Calculated properties

formula & space group & case & functional & result & lab value \\
\hline
tetragonal La$_{5}$ThIn$_{2}$ & P4/mmm, #123 & - & r2SCAN meta-GGA & mass per unit volume 7.43 g/cm^3; energy relative to competing phases 35 meV/atom; cohesion energy 4.15 eV atom⁻¹; electronic density of states at the Fermi level N(E$_{F}$) 1.23 per eV per atom & - \\
Rb2AgRhBr6 & P-3m1 & - & DFT (PBEsol) & mass per unit volume 4.58 g/cm^3 & - \\
orthorhombic LiLaBiSb & Cmcm, #63 & - & r2SCAN+rVV10 & mass per unit volume 7.16 g/cm^3; energy relative to competing phases 219 meV/atom; cohesion energy 3.59 eV atom⁻¹; electronic density of states at the Fermi level N(E$_{F}$) 0.39 per eV per atom & - \\
SrTl3 & Fm-3m & - & DFT (PBEsol) & mass per unit volume 9.90 g/cm^3; electronic density of states at the Fermi level N(E$_{F}$) 0.41 per eV per atom & - \\
RbRhP & P4/nmm & - & optB86b-vdW & mass per unit volume 4.32 g/cm^3; energy relative to competing phases 0 meV/atom; electronic density of states at the Fermi level N(E$_{F}$) 0.55 per eV per atom & - \\
Li2CdAl & F-43m & no spin & r2SCAN meta-GGA & mass per unit volume 3.76 g/cm^3; cohesion energy 2.19 eV atom⁻¹; electronic density of states at the Fermi level N(E$_{F}$) 0.241 per eV per atom & - \\
tetragonal AcTe$_{3}$S & P4/nmm, #129 & - & r2SCAN+rVV10 & mass per unit volume 6.82 g/cm^3; energy relative to competing phases 36 meV/atom; cohesion energy 4.07 eV atom⁻¹; electronic density of states at the Fermi level N(E$_{F}$) 0.30 per eV per atom & - \\
Sr3SnSe2S2 & Cm & - & r2SCAN meta-GGA & mass per unit volume 4.28 g/cm^3; energy relative to competing phases 20 meV/atom; cohesion energy 4.37 eV atom⁻¹ & - \\
orthorhombic Zr$_{2}$Al$_{3}$ & Fdd2, #43 & - & r2SCAN meta-GGA & mass per unit volume 4.70 g/cm^3; energy relative to competing phases 8 meV/atom; cohesion energy 5.00 eV atom⁻¹; electronic density of states at the Fermi level N(E$_{F}$) 0.49 per eV per atom & density 4.7 g/cm³ (X-ray density) \\
tetragonal NaMgPO$_{4}$ & I-4, #82 & - & r2SCAN meta-GGA & mass per unit volume 2.45 g/cm^3; energy relative to competing phases 81 meV/atom; cohesion energy 5.13 eV atom⁻¹ & - \\
BaReN3 & R3m & - & r2SCAN meta-GGA & mass per unit volume 8.56 g/cm^3; energy relative to competing phases 128 meV/atom; cohesion energy 5.36 eV atom⁻¹ & - \\
chalcopyrite CuAlS$_{2}$ & - & - & DFT (PBEsol) & mass per unit volume 3.56 g/cm^3 & density 3.47 g/cm³ (chalcopyrite) \\
hexagonal CaMg$_{2}$GaN$_{3}$ & P6$_{3}$/mmc, #194 & - & r2SCAN meta-GGA & mass per unit volume 3.78 g/cm^3; energy relative to competing phases 98 meV/atom; cohesion energy 4.05 eV atom⁻¹ & - \\
PbHfSe3 & Pnma & - & r2SCAN+rVV10 & mass per unit volume 7.74 g/cm^3; energy relative to competing phases 12 meV/atom; cohesion energy 4.76 eV atom⁻¹ & - \\
K3Na(SO4)2 & P-3m1 & - & r2SCAN meta-GGA & mass per unit volume 2.73 g/cm^3; energy relative to competing phases -4 meV/atom; cohesion energy 4.34 eV atom⁻¹ & density 2.662 g/cm³ (glaserite) \\
tetragonal NaLiZnBr$_{4}$ & I-4, #82 & - & r2SCAN+rVV10 & mass per unit volume 3.63 g/cm^3; cohesion energy 2.89 eV atom⁻¹ & - \\
trigonal Mg$_{3}$BiSb & P3m1, #156 & - & r2SCAN meta-GGA & mass per unit volume 4.96 g/cm^3; energy relative to competing phases 16 meV/atom; cohesion energy 2.40 eV atom⁻¹ & - \\
tetragonal NaCeBr$_{5}$ & I-4, #82 & - & r2SCAN+rVV10 & mass per unit volume 3.87 g/cm^3; cohesion energy 3.54 eV atom⁻¹ & - \\
cubic RbCaH$_{3}$ & Pm-3m, #221 & - & r2SCAN+rVV10 & mass per unit volume 2.36 g/cm^3; energy relative to competing phases 13 meV/atom; cohesion energy 2.53 eV atom⁻¹ & - \\
Heusler Cu$_{2}$HoIn & - & - & r2SCAN meta-GGA & mass per unit volume 9.58 g/cm^3; energy relative to competing phases 31 meV/atom; electronic density of states at the Fermi level N(E$_{F}$) 0.32 per eV per atom & - \\
Mg3Si6P8 & P4332 & - & r2SCAN+rVV10 & mass per unit volume 2.28 g/cm^3; cohesion energy 4.09 eV atom⁻¹ & - \\
trigonal Cs$_{2}$ZrF$_{6}$ & P-3m1, #164 & - & r2SCAN meta-GGA & mass per unit volume 4.43 g/cm^3; energy relative to competing phases -36 meV/atom; cohesion energy 5.06 eV atom⁻¹ & - \\
Sc2Ga3N5 & P3m1 & - & r2SCAN meta-GGA & mass per unit volume 5.27 g/cm^3; energy relative to competing phases 123 meV/atom; cohesion energy 5.19 eV atom⁻¹ & - \\
Sn(SO4)I2 & P4/nmm & - & r2SCAN+rVV10 & mass per unit volume 3.80 g/cm^3; cohesion energy 3.74 eV atom⁻¹ & - \\
monoclinic Na$_{8}$Ir(HF$_{2}$)F$_{10}$ & C2/m, #12 & - & r2SCAN meta-GGA & mass per unit volume 3.53 g/cm^3; energy relative to competing phases 94 meV/atom; cohesion energy 3.84 eV atom⁻¹ & - \\
α-Hg$_{2}$MoO$_{4}$ & C2/c, #15 & - & r2SCAN+D4 & mass per unit volume 8.23 g/cm^3; energy relative to competing phases -23 meV/atom & - \\
trigonal Sc$_{2}$GaF$_{9}$ & P-3m1, #164 & - & r2SCAN meta-GGA & mass per unit volume 2.99 g/cm^3; energy relative to competing phases 5 meV/atom; cohesion energy 5.37 eV atom⁻¹ & - \\
orthorhombic CaIn$_{2}$Sn$_{2}$ & Cmmm, #65 & - & r2SCAN meta-GGA & mass per unit volume 6.39 g/cm^3; cohesion energy 2.97 eV atom⁻¹; electronic density of states at the Fermi level N(E$_{F}$) 0.393 per eV per atom & - \\
Rb2AgBi & P63/mmc & - & r2SCAN+rVV10 & mass per unit volume 5.49 g/cm^3; energy relative to competing phases 91 meV/atom; cohesion energy 2.14 eV atom⁻¹; electronic density of states at the Fermi level N(E$_{F}$) 0.03 per eV per atom & - \\
hexagonal ScCo$_{2}$Zn$_{3}$ & P6/mmm, #191 & no spin & r2SCAN meta-GGA & mass per unit volume 7.09 g/cm^3; cohesion energy 3.05 eV atom⁻¹; electronic density of states at the Fermi level N(E$_{F}$) 1.353 per eV per atom & - \\
Pt5Al2B & I-42m & - & r2SCAN meta-GGA & mass per unit volume 15.07 g/cm^3; energy relative to competing phases 71 meV/atom; cohesion energy 5.88 eV atom⁻¹; electronic density of states at the Fermi level N(E$_{F}$) 0.41 per eV per atom & - \\
rhombohedral K$_{4}$BeSb$_{2}$ & R-3m, #166 & - & r2SCAN meta-GGA & mass per unit volume 2.39 g/cm^3; energy relative to competing phases -13 meV/atom; cohesion energy 2.26 eV atom⁻¹ & - \\